PET-MAD-S 1.6 (machine-learned potential) predicts that VP2 in C2/m, no. 12 (under uniaxial strain of +1.6% in the [001] direction) has an average volume per atom of 13.7 Å³/atom.